First-principles data

We ran PET-OMat-S (machine-learned potential) on YbZnS2 (R-3m) (at 4 GPa) (remark: doubtful: it relaxed to a cell whose proportions differ from the given one's by over 8%) and found that its atomic volume is 18 Å^3/atom.